Computed values

amorphous gallium zinc oxide with an atomic Ga:Zn ratio of 1:2, O atom (bonded to 2 Ga and 2 Zn; 2.93 Å from the defect) at an O vacancy holding two H (charge 0; as two H on metals; the missing O was bonded to 2 Ga and 1 Zn; nearest metals Zn at 1.7 Å, Ga at 2.3 Å, Ga at 2.3 Å, Zn at 3.4 Å and Ga at 3.4 Å) / DFT-r2SCAN (remark: such values missed their lab check; a learned potential made the glass) / quadrupole coupling C_Q of ¹⁷O: -1.48 MHz / field-gradient asymmetry η: 0.66
the reaction SiH2Cl2* → SiH2Cl* + Cl* on Si-terminated C54-TiSi2(111) precovered with 4.4 CH3CH(CH3)O per nm², 1.36 nm² cell / r²SCAN+rVV10//rev-vdW-DF2 (remark: not checked against measurements; the surface itself rearranges; the layer rearranges into a lower form than its reference; an adsorbed state may be short-lived; the layer rearranges into a higher form than its reference, and a lower one may exist; the layer has a lower arrangement that the search missed; the search may have missed a lower arrangement of the layer) / reaction energy (each species adsorbed separately): 0.61 eV
Si_Hf point defect close to the interface of amorphous HfO2 on amorphous In3GaZn2O8, 0.2 Å into the amorphous In3GaZn2O8 from interface 1, at a site bonded to 6 O, Fermi level at the VBM of amorphous In3GaZn2O8, against Si and hcp Hf / HISS (remark: one site in one model; includes a wider rearrangement of the stack; a hybrid's energy for a metal is a doubtful reference; not checked against measurements) / formation energy (charge 0): 2.88 eV
pristine aluminum (111) substrate, F atom (in F4Mo; bonded to Mo, and to Al of the surface; one of 3 alike) of reacted MoF6 (split into F4Mo (on Al) and 2 × F (on Al)), coverage 0.91 × 10¹⁴ cm⁻² / r²SCAN on r²SCAN+rVV10 geometries (remark: other products may be lower) / Bader charge of F (ground state): -0.84 e / Bader charge of F (with the core hole, counting its charge): -0.10 e / adsorbate's gain of Bader electrons with the core hole (which overstates the charge transfer): 0.58 / range of the initial-state F 1s shifts over the like atoms (highest less lowest): 0.11 eV
amorphous indium gallium oxide with an atomic In:Ga ratio of 1:1, O atom (bonded to 2 In and 1 Ga at 1.87 to 2.19 Å), defect-free quenched configuration #7 / LAK on r²SCAN geometries (remark: such values missed their lab check; a learned potential made the glass) / quadrupole coupling C_Q of ¹⁷O: 4.43 MHz
wurtzite AlN in P63mc, O on N's site next to Ti on Al's site, charge 0, spin 1, about Cs symmetry, nucleus: Al with 4 N at 1.84 to 1.91 Å, 3.15 Å from the atom with the most spin, mean of 2 alike / DD-PBE0 on HSE06 geometries (remark: the sign means little, as η is near 1) / quadrupole coupling eQVzz/h of ²⁷Al: -3.44 MHz
amorphous In-Ga-Zn oxide (In:Ga:Zn = 3:2:1), H atom (neighbours In at 1.83 Å (which has 5 O), In at 1.90 Å (5 O); nearest O at 2.40 and 2.44 Å) at interstitial H (charge -1; as H on metal; nearest metals In at 1.8 Å, In at 1.9 Å, Zn at 3.0 Å, In at 3.2 Å and Ga at 3.2 Å) / DFT-r2SCAN (remark: such values missed their lab check, which had only other elements; a learned potential made the glass; usually not the lowest form at this charge; includes a lasting rearrangement of the glass) / quadrupole coupling C_Q of ²H: 0.083 MHz / field-gradient asymmetry η: 0.03
VSi2 in P6222, interstitial C, most stable site, C next to 4 Si and 4 V / DFT-r2SCAN (remark: rough, from a coarse k-mesh) / relaxation volume: 4.8 Å³
Mn substituting for Si at the (111) twin boundary in MnP-type NiSi, one solute atom per 1.14 nm² / DFT-PBEsol (remark: not checked against measurements; the cut leaves faces that lie above the crystal's plain ones) / Rice-Wang change in the work of separation per solute atom (negative if embrittling) (solute left where the cleavage finds it): -0.25 eV
pristine hexagonal La2O3(0001), band of the antisymmetric deformation of CH3 bonded to N (mixed with the umbrella of CH3 bonded to N; 4 modes per cell) at the reacting site after the step SiMe3(NMe2) → SiMe3* + NMe2*, cell area 1.2 nm² / r²SCAN+rVV10 (remark: not checked against measurements; the product may have lower forms) / infrared intensity (per cell, field normal to the surface): 0.9 km/mol
pristine tungsten (110) substrate, reacted SiH3Cl (split into SiH3 (on W) and Cl (on W)), coverage 0.88 × 10¹⁴ cm⁻² / r²SCAN on r²SCAN+rVV10 geometries (remark: other products may be lower) / work function with the adsorbate: 4.64 eV
amorphous phase of In-Ga-Zn-O with 10:1:1 cation stoichiometry, In atom (bonded to 6 O; 3.54 Å from the defect) at an O vacancy (charge 0; the missing O was bonded to 2 In, 1 Ga and 1 Zn; nearest metals In at 1.4 Å, Ga at 1.7 Å, In at 2.5 Å, Zn at 2.6 Å and In at 3.5 Å) / LAK on r²SCAN geometries (remark: such values missed their lab check, which had only other elements; a learned potential made the glass) / quadrupole coupling C_Q of ¹¹⁵In: -147 MHz
amorphous indium zinc oxide with an atomic In:Zn ratio of 1:5, O atom (neighbours Zn at 1.90 Å (which has 3 O), Zn at 1.98 Å (4 O), Zn at 2.02 Å (4 O), In at 2.44 Å (6 O); 2.45 Å from the defect) at an O vacancy (charge +2; the missing O was bonded to 4 Zn; nearest metals Zn at 2.0 Å, Zn at 2.1 Å, Zn at 2.3 Å, Zn at 2.5 Å and Zn at 3.3 Å) / DFT-r2SCAN (remark: not checked against measurements; a learned potential made the glass; includes a lasting rearrangement of the glass; without the cell's charged background, about 0.2 eV higher per unit of positive charge; with the core hole its sign may differ) / initial-state O 1s binding-energy shift (relative to its element's mean in the defect-free film): 0.65 eV / initial-state O 1s binding-energy shift (relative to the same atom without the defect): 0.62 eV
surface of amorphous InGaZnO4, initially bare, where 3.4 O per nm² are each replaced by 2 Br, recoil ejection of InBr from the surface, 8.879 eV kick of the InBr group as a whole away from the surface along its normal, attached through 3 In-O and 2 In-Br bonds, In 1.86 Å below the topmost atom, 1.16 nm² cell at 0 K, one trajectory, fragment = kicked atoms with any co-departing ligands, minus dropped ones / r²SCAN molecular dynamics (remark: a learned potential made the glass) / greatest force pulling the departing fragment back: 3.40 eV/Å / rise of the departing fragment at the greatest force: 1.05 Å
amorphous indium zinc oxide with an atomic In:Zn ratio of 1:3, O atom (bonded to 4 Zn at 1.93 to 2.07 Å) (the higher in coupling of 2 such), defect-free quenched configuration #5 / LAK on r²SCAN geometries (remark: such values missed their lab check; a learned potential made the glass) / quadrupole coupling C_Q of ¹⁷O: 1.89 MHz
a single Bi adatom at an A step (with a square microfacet) of Ru(0001) / transition-state theory on PBEsol (remark: the same calculation in r2SCAN+rVV10 missed its lab check on barriers) / rate per path of hopping on the terrace (25 °C): 5.1e+09 s⁻¹ / rate per path of hopping on the terrace (100 °C): 1.5e+10 s⁻¹ / rate per path of hopping on the terrace (250 °C): 5.3e+10 s⁻¹
C-type Y2O3, pair made of N substituting for O and Ge substituting for Y, charge +1, C1 symmetry, local vibrational mode: the 4th highest of 4, mostly of atoms other than the defect's N / DFT-r2SCAN (remark: its lab check passed, but had no case like this; may lie within the host's longitudinal optical band) / harmonic wavenumber: 630 cm-1
Si0.5Ge0.5(001)-(2×1) at the Si in-plane lattice parameter (ε = −2.0%), otherwise clean, reaction SH* → S* + H* (decomposition of an adsorbed fragment; the group's H moves to a surface Si atom that is two bonds from its site) at the two atoms of one dimer (Si-SH and Si-H), 2.36 nm² surface cell / RPBE//r²SCAN+rVV10 (remark: r2SCAN+rVV10 missed its lab check on barriers; one random arrangement of the alloy; the reference surface relaxed to a lower form) / activation barrier: 0.60 eV / reverse barrier: 0.42 eV
O vacancy with added F near the interface of SiO2 on the polar faces of 4H-SiC (model 3), 0.8 Å from interface 1 on the amorphous SiO2 side, Si-face (0001) 4H-SiC/SiO2 interface / DFT-r2SCAN (remark: one site in one model; the passivant doesn't stay bonded at the defect; not checked against measurements) / passivation reaction energy (negative if exothermic) exchanging atoms with F2 molecules (Fermi level at mid-gap of 4H-SiC): -3.78 eV / passivation reaction energy (negative if exothermic) from HF, releasing 1/2 H2 (Fermi level at mid-gap of 4H-SiC): -0.96 eV
reaction Pt(CH3)2(CO)2* → Pt(CH3)(CO)2* + CH3* on Si-terminated PtSi(011) (axes b < a < c) precovered with 15.8 Si per nm², surface cell area 1.58 nm² / harmonic transition-state theory on RPBE//rev-vdW-DF2 (remark: the surface itself rearranges; the barrier may be too high, as the path starts above the reactants' lowest state; the search may have missed a lower arrangement of the layer; may be too fast, as any rise to the separated fragments isn't counted) / log10 of the forward rate constant in s⁻¹ (200 °C): 3.4 / log10 of the forward rate constant in s⁻¹ (300 °C): 4.8 / log10 of the forward rate constant in s⁻¹ (400 °C): 5.8
(101) face of alpha-cristobalite SiO2 carrying 4.9 hydroxyls per square nanometre as single silanols, O atom (in C6H15O6Si; bonded to 2 O) of the adsorbed product of the step O-Si(OEt)3* + O3 → O-Si(OEt)2(OCHMe-OOOH)* (earlier: Si(OEt)4 binds at O-H and loses OEt as EtOH), coverage 0.61 × 10¹⁴ cm⁻² / HSE06 ΔSCF on r²SCAN+rVV10 geometries (remark: not checked against measurements; the product may have lower forms; less sure, as electrons probably drifted into a level that the hole pulls down) / core-level O 1s binding-energy shift (relative to O bonded to 2 O in gaseous O3): -6.37 eV
Cu(hfac)2/(CH3)3CNH2 thermal ALD of Cu on Cu(111), doses: 10 Pa for 2 s then 100 Pa for 10 s, with 5 s purges, hfac: hexafluoroacetylacetonate / a mean-field microkinetic model on r²SCAN+rVV10//rev-vdW-DF2 (worse than guessing on published processes) (remark: this model missed its lab check; the precursor already loosens a ligand as it lands; the model has no sink for the precursor's carbon, so any that stays limits growth; no growth of Cu; that may be false, as this functional puts deposition too far uphill) / net Cu growth per cycle (100 °C): 0.00 atoms/nm²
hydroxylated m-ZrO2(-111) at a bridging OH coverage of 4.5 nm⁻², C atom (bonded to 3 H and Al; C-Al 1.99 Å) of intact adsorbed AlMe2(OiPr), coverage 0.75 × 10¹⁴ cm⁻² / PBEsol ΔSCF on r²SCAN+rVV10 geometries (remark: its lab check passed, but had no case like this; a bond of the surface opens) / core-level C 1s binding energy (from the vacuum level of the adsorbate-free surface, calibrated to one measured line): 288.12 eV
amorphous indium zinc oxide with an atomic In:Zn ratio of 2:1, O atom (bonded to 3 In and 1 Zn; 3.92 Å from the defect) at interstitial H (charge -1; as H on metal; nearest metals In at 1.8 Å, In at 1.9 Å, Zn at 2.6 Å, In at 3.2 Å and Zn at 3.5 Å) / DFT-r2SCAN (remark: such values missed their lab check; a learned potential made the glass; usually not the lowest form at this charge) / quadrupole coupling C_Q of ¹⁷O: -2.54 MHz / field-gradient asymmetry η: 0.25
α-Al2O3 in R-3c, C on Al's site next to Mg on Al's site, charge +2, spin 1, about C1 symmetry, nucleus: C with 3 O at 1.29 to 1.30 Å, part of the defect, 2.83 Å from the atom with the most spin / DFT-HSE06 / isotropic ¹³C hyperfine coupling a: -0.07 MHz / axial ¹³C hyperfine coupling b (A∥ = a + 2b): 0.56 MHz / net spin on the atom (in its Voronoi cell): 0.001 electrons / net p spin on the atom (in its PAW sphere): 0.001 electrons
adsorbate-free In0.5Ga0.5As(110), etch step *AsH2 + *AsH → *As + AsH3(g) (AsH3 forming from AsH2 and a neighbouring AsH; once the site has reacted with 3 HCl), 1.46 nm² surface cell / HSE06-D3(BJ)//r²SCAN+rVV10 (remark: not checked against measurements; a higher saddle may lie on the way; the alloy is an ordered stand-in; the initial surface may have a lower form; the saddle covers only a later part of the step) / activation barrier: 1.46 eV
4H-SiC(0001) with one H on each top Si atom, recoil ejection of SiH from the surface, kick 25° from the outward normal at a random open azimuth to the group SiH as a whole, which has 3 Si-C bonds to the surface and whose Si lies 1.49 Å below the highest atom, 0.98 nm² cell at 0 K, one trajectory after a recoil of 14.91 eV / r²SCAN molecular dynamics / gain in potential energy (at 6.51 fs): 2.55 eV / gain in potential energy (at 12.6 fs): 6.01 eV / gain in potential energy (at 21.88 fs): 9.48 eV / gain in potential energy (at 32.69 fs): 9.82 eV / gain in potential energy (at 47.35 fs): 10.34 eV / gain in potential energy (at 64.85 fs): 11.09 eV
C on Ga's site near the interface of Al2O3 on GaN(0001), 1.3 Å into the GaN from interface 1, the Ga face, (0001), of GaN against Al2O3 / DFT-r2SCAN (remark: one site in one model; a metastable level in HSE06; includes a wider rearrangement of the stack; the same calculation in HSE06 missed its lab check) / transition level above valence band of GaN (-2/-3): 2.24 eV
the aqueous equilibrium [B(C2H3O2)(OH)2] + C2H4O2 ⇌ [B(C2H3O2)2(OH)(H2O)], ligand, in any protonation state: acetate / ωB97M-V/SMD//B3LYP-D4 with no outer waters (remark: not checked against measurements, and ωB97M-V/SMD's mean absolute error on binding constants is 9.3 log units) / log10 of the equilibrium constant at 25 °C: -7.0 / standard Gibbs energy of reaction at 25 °C: 40.0 kJ/mol
reaction ScCp3* → Sc(cyclo[CCHCHCHCH])Cp2* + H* on Al/Sc-terminated Al3Sc(111) precovered with 2.5 CH3CH(CH2)CH3 per nm², surface cell area 2.03 nm² / harmonic transition-state theory on rev-vdW-DF2 (remark: this method missed its lab check on clean surfaces' barriers; may be too fast, as any rise to the separated fragments isn't counted) / log10 of the forward rate constant in s⁻¹ (200 °C): 8.6 / log10 of the forward rate constant in s⁻¹ (300 °C): 9.2 / log10 of the forward rate constant in s⁻¹ (400 °C): 9.7
gallium vacancy in the vicinity of the interface between a pseudomorphic Al0.5Ga0.5N layer and GaN(0001), 6.2 Å from interface 1 on the GaN side, GaN (0001) (Ga face) meets Al0.5Ga0.5N, 4 N bonded site, EF − E_VBM(GaN) = 0, elemental reference α-Ga / DFT-r2SCAN (remark: one site in one model; a broken-symmetry spin state; not checked against measurements) / formation energy (charge +1): 7.40 eV
the reaction H2O* → OH* + H* on Si-terminated IrSi(011) (axes b < a < c) precovered with 5.1 OH per nm², 1.57 nm² cell / harmonic transition-state theory on r²SCAN+rVV10//rev-vdW-DF2 (remark: the same calculation in rev-vdW-DF2 missed its lab check on clean surfaces' barriers; the layer rearranges into a higher form than its reference, and a lower one may exist) / log10 of the backward rate constant in s⁻¹ (300 °C, per site at unit coverages): 3.5